Computed values

At the LAK ΔSCF on r2SCAN geometries level, a Ga atom (neighbours O at 1.90, 1.91, 1.97 and 2.02 Å; H at 1.72 Å; nearest metal Ga at 3.11 Å; 1.72 Å from the defect) at an O vacancy with one H 4.4 Å away (charge +1; as H on metal; the missing O was bonded to 1 In and 2 Ga; the metals nearest to the vacant site are Ga at 2.1 Å, Ga at 2.5 Å, In at 2.7 Å, In at 3.1 Å and Ga at 3.2 Å) in amorphous oxide of In and Ga in the atomic ratio 2:1 (remark: not checked against measurements; a learned potential made the glass; without the cell's charged background, about 0.2 eV higher per unit of positive charge) shows a ΔBE(Ga 2p) relative to the Ga mean in the defect-free film of 0.04 eV.
According to r2SCAN on HSE06 geometries, Sb on Y's site in cubic Y2O3 [Ia-3] (charge -3, spin 1/2, on the Y site with 6 O at a mean 2.28 Å, about C2 symmetry, nucleus: Y with 6 O at 2.19 to 2.35 Å, 5.85 Å from the atom with the most spin, mean of 2 alike) (remark: this charge is never the stable one; the isotropic part lacks core polarization) has an isotropic HFCC of ⁸⁹Y of -4.70 MHz and an axial component b of the ⁸⁹Y hyperfine tensor (where A∥ = a + 2b) of -0.23 MHz.
At the DD-r2SCAN level, a complex of hafnium on the gallium site and lithium on the gallium site (HfGa–LiGa) in monoclinic Ga2O3 (lowest-energy structure taken separately for each charge) (remark: not checked against measurements) shows a charge-state transition level (0/−) referenced to the VBM of 1.95 eV, a pressure derivative of the (0/-1) level position above the valence-band maximum of -2 meV/GPa and a d[EC − ε(0/-1)]/dP of 47 meV/GPa.
At the rev-vdW-DF2 level, Ru(acac)3 adsorbed on Al-terminated RuAl(100) precovered with 1.9 CH3CH(CH2)CH3 per nm² (1.61 nm² cell, acac: acetylacetonate) shows a net adsorbate charge (Bader partitioning of the electron density) of -2.48 e, a work function change upon adsorption, ΔΦ of -0.32 eV and a largest harmonic frequency of the adsorbed species of 3100 cm⁻¹.
At the rev-vdW-DF2//r2SCAN+rVV10 level, a neutral N atom on Si's site in clean Si(001)-(2×1) with a top layer of As (2.36 nm² slab cell) (remark: r2SCAN+rVV10 missed its lab check; includes a rearrangement of the surface; the dopant has lost some of that site's bonds) shows a segregation energy from layer 9 to layer 3 (between dimer rows), negative if favorable of 0.25 eV.
According to r2SCAN+rVV10, SiH2Cl2 on clean anatase TiO2(001) (molecular adsorption, coverage 0.78 nm⁻²) (remark: partly dissociated, with a bond stretched by over 18%; the real surface's reconstruction is left out; the surface is metastable, as it has a lower form; at best metastable, as a reacted form is lower in r2SCAN+rVV10) has a Bader net charge on the adsorbed molecule or its fragments of 0.20 e and a change in vacuum level on adsorption of 0.51 eV.
According to harmonic transition-state theory on rev-vdW-DF2, CH3NH2* → CH3NH* + H* on θ-CuAl2(101) (Al/Cu-terminated) (remark: this method missed its lab check on barriers) has a base-10 logarithm of the forward reaction rate constant in s⁻¹ at 200 °C of 4.6, a base-10 logarithm of the forward reaction rate constant in s⁻¹ at 300 °C of 6.0, a base-10 logarithm of the forward reaction rate constant in s⁻¹ at 400 °C of 7.1, a base-10 logarithm of the per-site reverse rate constant in s⁻¹ at 300 °C and unit coverages of 3.0 and a base-10 logarithm of the reactive sticking coefficient at 300 °C of -1.7.
At the rev-vdW-DF2 level, the band of the O-C stretch of CH bonded to two C and O (mixed with the C-C stretch of CH3 bonded to C; rock of CH3 bonded to C; one mode per cell) at the reacting site after the step AlMe2(OiPr) → AlMe(OiPr)* + Me* on bare Ru(0001) (1.0 nm² cell) (remark: such values missed their lab check in r2SCAN+rVV10; the product may have lower forms) shows a band position (harmonic approximation) of 920 cm⁻¹.
According to PBEsol ΔSCF on HSE06 geometries, an N atom (bonded to 1 Si at 1.68 Å and 3 Ga at 2.05 to 2.07 Å; bonded to the added Si; 1.4 Å into the GaN from the interface at the Ga face (0001) of GaN) at a Ga dangling bond (backed by three N) with Si in place of the Ga (charge +2; 1.3 Å into the GaN from the interface at the Ga face (0001) of GaN) in a stack of SiO2 on the polar planes of GaN (remark: atoms' shifts narrowly missed their lab check; one small model of the interface) has a N 1s BE shift vs. the same atom without the defect of 1.70 eV, a N 1s binding-energy shift excluding final-state screening, vs. the same atom with no defect of 1.65 eV and a final-state term of ΔEB(N 1s) relative to the same atom in the defect-free model of 0.05 eV.
At the DFT-r2SCAN level, one impact of a neutral 25 eV Ne atom on clean Mo(110) surface (normal incidence, impact parameter 0.87 Å to a topmost Mo and 0.84 Å to a second Mo 2.1 Å below the top, T = 0 K, at maximum force on the projectile) (remark: not checked against measurements; one trajectory, not a mean) shows an E_pot relative to the resting slab plus the isolated projectile of 15.87 eV.
According to rev-vdW-DF2, Al(C2H5)2 adsorbed on Al/Cu-terminated η2-CuAl(001) (axes b < c < a) (remark: this method missed its lab check) has a formation energy w.r.t. Al(s) + CH4(g) + H2(g) of 1.87 eV.
According to PBEsol ΔSCF on HSE06 geometries, an O atom (bonded to 2 Si at 1.60 to 1.63 Å with an angle of 158°; 3.5 Å from the defect's centre; 1.0 Å into the Si from the interface) at a Si dangling bond (backed by three Si, a model of the Pb1 centre) with added O (charge 0; spin moment 1 μB; 0.6 Å into the Si from the interface) in a stack of Si(001)–SiO2 interface (remark: atoms' shifts narrowly missed their lab check; one small model of the interface; the mean of any spin-split line; the defect has rebonded away from its first site) has an O 1s BE shift vs. the same atom without the defect of -0.03 eV.
According to rev-vdW-DF2//r2SCAN+rVV10, the reaction H2(g) + CH3* → H* + CH4(g) (exchange with a surface group; the molecule's H atom bonds to the surface group's C atom, and the rest of the molecule stays on the surface) at a surface In atom on otherwise uncovered (11-20) surface of InN (neighbouring N site occupied by H, cell area 1.40 nm²) (remark: not checked against measurements) has an activation barrier relative to the adsorbed state of 1.18 eV, a TS energy vs. separated reactants of 1.10 eV, a reverse activation energy from the adsorbed products of 1.28 eV and an overall barrier height, largest energy difference between any state and a later, higher one, counting desorption of 1.18 eV.
According to DFT-PBEsol, uncharged 180° DW, SnS-type monolayer GeSe (at -2% strain along the armchair axis with the other axis held, started between two rows, two walls per 10 cells) (remark: not checked against measurements; the walls overlap; the wall may be at a saddle, and functionals differ widely) has a domain wall energy (negative if stripe domains are favored) of 15.32 meV/Å and a max. polar off-centering between DWs divided by the monodomain value of 0.43.
At the PBEsol ΔSCF on r2SCAN+rVV10 geometries level, a B atom (in BH2; bonded to 2 H, and to 3 Al of the surface) of the adsorbed product of the step BH3 → BH2* + H* on clean Al(111) surface (0.91 nm⁻² coverage) (remark: its lab check passed, but had no case like this; the product may have lower forms) shows a BE(B 1s) relative to the Fermi edge with single-line experimental calibration of 187.81 eV.
According to DFT-r2SCAN, interstitial H near the interface of ZrO2/SiO2 on Si(001) (1.4 Å into the amorphous ZrO2 from interface 3, the second interface of SiO2 with ZrO2, bonded to 1 O at charge +1, bonded to 2 Zr at charge -1) (remark: one site in one model; shallow levels aren't counted) has a stable charge state at the Si VBM of 1 e and a stable charge q with the Fermi energy at the bottom of the Si conduction band of -1 e.
At the rev-vdW-DF2 level, Si(CH3)2(OC(CH3)(CHC(CH3)(O))) adsorbed on the Pt(111) surface (remark: this method missed its lab check) shows a formation energy ΔEf with respect to gaseous CH4, H2O, SiH4 and H2 of 2.60 eV.
At the RPBE level, PdSi [Pnma, orthorhombic] (structure type MnP, lattice parameters b < a < c, [001] tensile test under uniaxial stress conditions) (remark: not checked against measurements) shows an engineering strain corresponding to the ideal tensile strength of 15 %.
According to r2SCAN+rVV10, a shorted metal-ferroelectric-metal structure of Pca2_1 Hf0.5Zr0.5O2(001) with W(110) as top and bottom electrodes (8 cation planes thick, ordered alloy, bcc W strained to fit the film, abrupt single-domain model, polarization counted from cubic fluorite, with Ta in place of the metal of the electrode's first plane at its top interface, polarized toward the top interface, at the interface that the polarization points toward) (remark: not checked against measurements) has an areal density of O(film)–Ta(electrode) contacts of 12.6 per nm², a shortest O(film)–Ta(electrode) distance of 2.04 Å, an average O(film)–Ta(electrode) contact distance of 2.21 Å, an areal density of Hf(film)–Ta(electrode) contacts of 17.7 per nm², a shortest Hf(film)–Ta(electrode) distance of 2.90 Å and an average Hf(film)–Ta(electrode) contact distance of 3.49 Å.
According to r2SCAN on HSE06 geometries, a complex of a missing oxygen atom and a missing oxygen atom (VO–VO) in InGaZnO4 [P2/m, monoclinic] (Ga and Zn ordered in rows, charge +1, spin 1/2, on the O site with 3 In and 1 Zn at a mean 2.12 Å and the O site with 3 In and 1 Zn at a mean 2.12 Å, about C2h symmetry, nucleus: O with 1 Zn at 1.98 Å and 3 In at 2.15 to 2.17 Å, 3.91 Å from the atom with the most spin, mean of 4 alike) (remark: this charge is never the stable one) has an atomic spin population (Voronoi partitioning) of 0.012 electrons.
According to r2SCAN+rVV10 + harmonic transition-state theory on rescaled rev-vdW-DF2 geometries and vibrations, inward diffusion of Cl at the Si-terminated hexagonal MoSi2(10-11) surface (Cl at 1.4 at./nm², from its strongest binding site on the surface to its strongest within 2.15 Å below it) (remark: not checked against measurements; a lower route may have been missed; the saddle leads to a state with a displaced host atom) has a decadic logarithm of the 200 °C rate coefficient in s⁻¹ of -76.2, a decadic logarithm of the 300 °C rate coefficient in s⁻¹ of -60.8 and a decadic logarithm of the 400 °C rate coefficient in s⁻¹ of -50.0.
At the ωB97X-D3(BJ) level, the product complex of the gas-phase protolysis Nb(N(CH3)2)5 + CH3OH → Nb(N(CH3)2)4(CH3O) + HN(CH3)2 (singlet) shows a molar entropy at 298 K and 1 bar referenced to the isolated reactants of -178.3 J/(mol K) and a sum of Hirshfeld charges on the atoms of the first reactant of 0.12 e.
At the DFT-HSE06 level, a complex of beryllium on the gallium site and iron on the gallium site (BeGa–FeGa) in wurtzite GaN (lowest-energy structure taken separately for each charge) (remark: not checked against measurements) shows a relaxation volume in charge state +1 with the Fermi level at the valence band maximum of -5.1 Å³, a ΔV_rel (q = +1, EF = EC) of 1.0 Å³, a sensitivity of the defect formation energy to biaxial tensile strain in the (001) plane, charge state +1, electron chemical potential at the VBM of 135 meV/%, a minimum ∂E_form/∂ε over orientations, uniaxial tension along [100] with lateral relaxation, charge state +1, Fermi level at Ev of 20 meV/% and a max. dE_f/dε over orientations (uniaxial stress ∥ [100], tensile ε > 0, q = +1, EF = E_VBM) of 74 meV/%.
According to RPBE//r2SCAN+rVV10, the etch step Cl2(g) → Cl (on 1 O and 1 Zn) + Cl (on 2 Zn), with the surface's Zn-O formed, and Zn-O parted (Cl2 breaking its Cl-Cl bond) on clean w-ZnO(10-10) (periodic slab with a lateral area of 1.34 nm²) (remark: not checked against measurements; a lower path may exist) has an activation barrier relative to the adsorbed reactants of 0.24 eV, an ETS (relative to separated reactants) of -0.02 eV and a reverse activation energy of 0.56 eV.